Hf₂NbN₃ in Cmmm / PET-OMAD-S (machine-learned potential) / formation enthalpy -1.70 eV per atom
corundum-type In2O3 in R-3c, +3.6% biaxial strain in the (0001) plane / DFT (PBE) (remark: doubtful) / directionally averaged hole effective mass (harmonic mean) 2.441 mₑ